Calculated properties

transition-state theory on r2SCAN+rVV10 gives the reaction [C4H9S]* + HfCl4 → Cl* + [C4H9S]HfCl3 at a full inhibitor layer of butanethiol (bound by BuSH + OH* → C4H9S* + H2O; 5.2 per nm²) on amorphous InGaZnO4 with 6.9×10¹⁴ OH/cm² (in-plane cell area 1.16 nm², pressure of the gas 10 Pa) (remark: not checked against measurements; from a constrained structure, not a true saddle; one patch of a glass that a learned potential made; the slab has a lower form; with estimated vibrations) an Arrhenius activation energy of the surface reaction starting from the adsorbed state at 250 °C of 0.30 eV, a log10(A / s⁻¹) for the reaction from the adsorbed state at 250 °C of 13.1, a log k (base 10, k in s⁻¹) for the surface reaction from the adsorbed state at 250 °C of 10.2 and a decadic logarithm of the reaction probability per incident molecule at 250 °C of -3.9.

scalar-relativistic MP2 predicts that an isolated system of one neutral tellurium atom and one neutral lanthanum atom (ΔE = E_pair − ΣE_atom, lowest electronic state identified) (remark: not checked against measurements) has a pair interaction energy at an interatomic distance of 0.9 Å of 509.0 eV, a pair interaction energy at an interatomic distance of 1 Å of 332.7 eV, a pair interaction energy at an interatomic distance of 1.1 Å of 225.0 eV, a pair interaction energy at an interatomic distance of 1.2 Å of 156.3 eV, a pair interaction energy at an interatomic distance of 1.3 Å of 109.7 eV and a pair interaction energy at an interatomic distance of 1.4 Å of 76.99 eV.

DFT-r2SCAN predicts that H_i in a-In-Zn-O (In:Zn = 2:1) (charge state +1, H forms a hydroxyl on an O with one Zn (2.00 Å) and two In neighbours (2.18, 2.26 Å), nearest other O 1.54 Å from H) (remark: a learned potential made the glass; this method's wavenumbers just missed their lab check) has a harmonic ν(O-H) of 2784 cm⁻¹, an O-H bond length of 1.011 angstrom and a net Bader charge of H of 0.62 e.

DFT-r2SCAN predicts that lithium on the aluminum site in alpha-Al2O3 (R-3c) has a QTAIM charge of the Li atom with the defect in the -2 charge state of 0.89 e.

r2SCAN on PBEsol geometries gives randomly located nitrogen interstitial defects (N_i) in Rh (Fm-3m) (concentration of 5.8 per 100 host sites) a Fermi-level DOS per atom of 1.3 states/(eV atom).

transition-state theory on r2SCAN+rVV10 gives isopropanol adsorbed on bare Ru(0001) (1.01 nm² cell) an activation energy for molecular desorption from the Arrhenius equation at 250 °C of 1.02 eV, a base-10 logarithm of the Arrhenius A factor for non-dissociative desorption in s⁻¹ at 250 °C of 16.6, a log10[k_des,mol (s⁻¹)] at 150 °C of 4.5, a log10[k_des,mol (s⁻¹)] at 250 °C of 6.8, a log10[k_des,mol (s⁻¹)] at 350 °C of 8.4 and a log10[k_des,mol (s⁻¹)] at 450 °C of 9.5.

DFT (LDA) predicts that perovskite-type CaTiO3 ((111) film clamped to the lattice of SrRuO3, space group Pc, pseudocubic axes a ≤ b ≤ c) (remark: the same calculation in r2SCAN+rVV10 missed its lab check; the cell is polar, so this may be a frozen ferroelectric's response; r2SCAN+rVV10 missed a lab check of how strain shifts anatase's soft mode) has a wavenumber of the soft transverse optical phonon polarised along a of 91 cm⁻¹, a soft-mode frequency ωs in the b direction of 91 cm⁻¹, a soft-mode frequency ωs in the c direction of 129 cm⁻¹, a fraction of the a-axis ionic permittivity due to the soft mode of 0.28, a soft-mode fraction of the ionic dielectric constant along b of 0.28 and a soft-mode fraction of the ionic dielectric constant along c of 0.67.

transition-state theory on r2SCAN+rVV10 predicts that the reaction C4H12NSi* + H2 → C4H13NSi + H* at a full inhibitor layer of bis(dimethylamino)dimethylsilane (bound by SiMe2(NMe2)2 + H* → SiC4H12N* + C2H7N; 1.7 per nm²) on amorphous HfO2 with 6.7×10¹⁴ OH/cm² (in-plane cell area 1.19 nm², pressure of the gas 10 Pa) (remark: this method missed its lab check on layers' densities and losses; from a constrained structure, not a true saddle; one patch of a glass that a learned potential made; with estimated vibrations) has a log10(A / s⁻¹) for the reaction from the adsorbed state at 250 °C of 8.8 and a log k (base 10, k in s⁻¹) for the surface reaction from the adsorbed state at 250 °C of -16.6.

scalar-relativistic MP2 gives an isolated system of one neutral fluorine atom and one neutral zinc atom (ΔE = E_pair − ΣE_atom, lowest electronic state identified) (remark: not checked against measurements) a pair interaction energy at an interatomic distance of 0.15 Å of 9161.8 eV, a pair interaction energy at an interatomic distance of 0.2 Å of 5204.7 eV, a pair interaction energy at an interatomic distance of 0.25 Å of 3278.6 eV, a pair interaction energy at an interatomic distance of 0.3 Å of 2215.1 eV, a pair interaction energy at an interatomic distance of 0.35 Å of 1493.7 eV and a pair interaction energy at an interatomic distance of 0.4 Å of 1023.9 eV.

ωB97X-D3(BJ) predicts that gaseous RhH(CH2CHCHCH2) has a μ of 2.04 D.

HSE06 on r2SCAN+rVV10 geometries gives substoichiometric antipolar Pbca HfO2 missing 1.56% of its oxygen atoms, with the vacancies uncompensated (pseudomorphic to the polar phase's (001) plane biaxially strained by -2%, adopting its own minimum-energy orientation, Hf32O63 cell) (remark: not checked against measurements) a highest occupied energy level vs. that of the ferroelectric Pca2_1 film, aligned on the anions of 0.01 eV and a CBO with respect to the polar Pca21 film, aligned at the anions of -0.09 eV.

B2GP-PLYP-D3(BJ)//ωB97X-D3(BJ) gives gaseous Te(SiMe3)F (name: fluoro(trimethylsilyl)tellurium) (remark: not checked against measurements) a vertical ionisation energy (VIE) of 8.20 eV, an adiabatic ionization energy (AIE) of 7.95 eV, a vertical electron affinity of 0.48 eV, an AEA with rearrangement upon electron attachment of 1.91 eV and an anion vertical detachment energy (after anion rearrangement) of 3.29 eV.

DFT-r2SCAN gives P on B's site in cubic BAs (F-43m) a nearest-neighbour distance dNN of P (neighbour: As), charge +2 of 2.26 angstrom, a P displacement from the ideal lattice site, charge state +2 of 0.03 angstrom, a nearest-neighbour distance dNN of P (neighbour: As), charge +1 of 2.27 angstrom and a P displacement from the ideal lattice site, charge state +1 of 0.05 angstrom.

DFT-r2SCAN gives a substitutional nitrogen impurity (N_O) in an amorphous oxide of In and Zn in the atomic ratio 1:5 (per-site values, averaged) (remark: a learned potential made the glass; not checked against measurements, and a related check on crystals missed; a single hole may be bound too weakly) a U_eff of 0.18 eV.

r2SCAN-D4//ωB97X-D3(BJ) (ωB97X-V for some structures) predicts that the gas-phase ligand exchange Ru(Me-amd)2(CO)2 + AlH3 → RuH(Me-amd)(CO)2 + AlH2(Me-amd) (Me-amd: N,N'-dimethylacetamidinate) (remark: not checked against measurements) has a reaction enthalpy ΔHr (298 K) of -137.4 kJ mol⁻¹.

B2GP-PLYP-D3(BJ)//ωB97X-D3(BJ) predicts that the gas-phase dissociative ionization e⁻ + HfF3(NMe2) → HfF2(NMe2) + F⁺ + 2 e⁻ (remark: not checked against measurements) has a thermodynamic threshold (T = 0 K) of 24.24 eV.

rev-vdW-DF2 predicts that CH2* → CH* + H* on Ir(111) precovered with 5.8 I/nm² (1.03 nm² surface supercell) (remark: this method missed its lab check on clean surfaces' barriers; an adsorbed state may be short-lived; the saddle is mainly another motion than the bond's breaking) has an activation barrier relative to the adsorbed reactant of 0.13 eV.

r2SCAN+rVV10 predicts that GaAs (110) surface, bare before adsorption, with 17.7 × 10¹⁴ Cl atoms/cm² adsorbed (surface unit cell of 1.35 nm²) (remark: a rebuilt layer, which a real surface needn't reach; from a provisional projection) has an initial mean ICOHP of intact Ga–As backbonds, surface Ga later bonded to 1 added Cl of -4.89 eV and a mean ICOHP of the intact Ga–As back bonds after modification, for surface Ga bonded to 1 added Cl of -4.99 eV.

HSE06-D3(BJ)//r2SCAN+rVV10 with a ωB97M-V cluster correction predicts that the etch step (*O)3Si(CH3) + HF(g) + HF(g) → (*O)2SiF(CH3) + *OH + HF(g) (HF breaking the Si-O back bond, with a second HF as the proton's relay) on amorphous SiO2 functionalized with Si-CH3 at 4.1 groups per nm² (initial coordination shell of the reacting Si: 3 O at 1.61, 1.64 and 1.66 Å plus 1 C at 1.84 Å, scissile bond 1.66 Å, supercell area 1.45 nm²) (remark: not checked against measurements; may include the release of crowding strain; one patch of a glass that a learned potential made; one site of one small amorphous model) has an overall reaction energy (isolated reactants to isolated products) of -1.58 eV and a relative energy of the adsorbed product state (separated reactants = 0) of -1.92 eV.

optB88-vdW//rev-vdW-DF2 predicts that *BHOCH(CH2N(CH3)2)(CH3) → *BOCH(CH2N(CH3)2)(CH3) + *H over Ni(111) (remark: not checked against measurements) has a ΔE_rxn (species adsorbed separately) of -0.39 eV.

rev-vdW-DF2//r2SCAN+rVV10 gives the reaction O-H* + MoOCl4 → O-MoOCl3* + HCl on amorphous TiO2 with 4.1×10¹⁴ OH/cm² (1.46 nm² surface unit cell) (remark: r2SCAN+rVV10 missed its lab check on barriers; a lower path may exist; one patch of a glass that a learned potential made) a surface reaction barrier starting from the adsorbed state of 0.53 eV and a ΔETS (vs. separated reactants) of -0.45 eV.

r2SCAN+rVV10 predicts that the reaction HfCp(NMe2)3 → C11H22HfN3* + H* (by C-H scission; HfCp(NMe2)3 = (cyclopentadienyl)tris(dimethylamido)hafnium) at a full inhibitor layer of aniline (bound by aniline → C6H6N* + ½ H2; 5.4 per nm²), less one molecule per cell, on bare Cu(111) (1.48 nm² cell) (remark: an unconfirmed saddle) has a reacting C–H bond distance at the saddle point of 1.76 angstrom, a reacting H–Cu bond distance at the saddle point of 3.30 angstrom and a reacting C–Cu bond distance at the saddle point of 4.59 angstrom.

r2SCAN+rVV10 gives dicobalt hexacarbonyl tert-butylacetylene adsorbed on bare C54-TiSi2(001) (0.64 intact molecules per nm²) (remark: partly dissociated, with a bond stretched by over 18%; the thin slab distorts; the surface is metastable, as it has a lower form) a Q_Bader(adsorbate), net of -6.49 e and a ΔΦ of 0.66 eV.

DFT-PBEsol predicts that Ti at the Cu(111)/α-Al2O3(0001) coincidence interface with O-terminated α-Al2O3 (one solute atom per 0.72 nm², with Al2O3 strained -4.2% and -4.2% to fit a 13:4 surface-cell match at 13.9° rotation) (remark: not checked against measurements; an idealized interface, with no sites tried inside the Al2O3; a lower, rearranged form isn't counted) has a segregation energy at the preferred site with respect to the substitutional position in bulk Cu (negative = exothermic) of -5.38 eV.

B2GP-PLYP-D3(BJ)//ωB97X-D3(BJ) predicts that the gas-phase dissociation MoCpH(CO)2 → MoCp(CO)2 + H (remark: not checked against measurements; a ground state's spin is unsure) has a bond dissociation energy at 0 K of 2.66 eV.

r2SCAN with a full core hole predicts that an O atom (neighbours Ga at 1.89 Å (which has 4 O), Zn at 1.97 Å (4 O), Zn at 2.01 Å (4 O), Zn at 2.04 Å (4 O); 2.21 Å from the defect) at an O vacancy (charge +2; the missing O was bonded to 2 Ga and 1 Zn; nearest metals Ga at 1.7 Å, Zn at 1.9 Å, Ga at 1.9 Å, Zn at 3.3 Å and In at 3.3 Å) in non-crystalline In–Ga–Zn oxide with [In]:[Ga]:[Zn] = 1:1:2 (remark: such values missed their lab check; a learned potential made the glass; the structure isn't a minimum in HSE06; includes a lasting rearrangement of the glass) has a chemical shift of the O K absorption edge onset vs. the same atom with the defect absent of 0.91 eV and a shift in the center of gravity of the O K-edge absorption relative to the same atom without the defect of -0.05 eV.

DD-r2SCAN predicts that a vacant oxygen site in Si2N2O (Cmc2_1) (spin magnetic moments of 0 and 1 μB in charge states +2 and +1, respectively) (remark: one charge is never the lowest (negative U)) has a mass-weighted structural difference ΔQ = (Σ mi ΔR_i²)^½ between charge states +2 and +1 of 4.18 amu^½ Å and a maximum atomic displacement between charge states +2 and +1 of 0.50 angstrom.

TASK on r2SCAN geometries predicts that β-Ga2O3:Zr (C2/m, [Zr] = 9.5×10²⁰ cm⁻³, on 2.5% of Ga sites) (periodically repeated neutral dopants, site with 6 O neighbors, r2SCAN lattice constants of the pristine host, no SOC) (remark: not checked against measurements) has a Fermi level referenced to the CBM in the charged, jellium-compensated undoped cell with as many conduction electrons of 0.976 eV.

r2SCAN+rVV10 predicts that CO2 adsorbed on the clean β-Ga2O3(010) surface (0.73 intact molecules per nm²) (remark: the surface is metastable, as it has a lower form) has a ΔE_ads (negative means binding) of -1.70 eV.

ωB97M-V/SMD//B3LYP-D4 predicts that the aqueous oxidation of the Ge-Si bond of Ge(SiH3)2(OH)-SiH3 (a cluster model of SiGe) by HO2⁻ (3 further explicit waters, etchant at 1 mol/L, multistep oxidation) (remark: this method missed its lab check; the change with temperature is unreliable; ωB97M-V's barriers for Ge and SiGe are far above those from measured etch rates) has an overall free-energy barrier ΔG‡ (80 °C, largest climb from the reactants or any earlier minimum) of 40.6 kJ mol⁻¹ and a log10 of the reaction rate per bond in 1/s from the Eyring equation at 80 °C with 1 M etchant of 6.9.

r2SCAN-D4//PBE0-D3(BJ) predicts that the gas-phase reaction ZnHBr → Zn + HBr (remark: not checked against measurements) has a ΔrH(298 K) of 146.6 kJ mol⁻¹.

optB88-vdW//rev-vdW-DF2 predicts that the elementary step SiFI3* → SiFI2* + I* at the Ni/Si-terminated (111) surface of NiSi (remark: not checked against measurements) has a ΔE_rxn (species adsorbed separately) of -1.71 eV.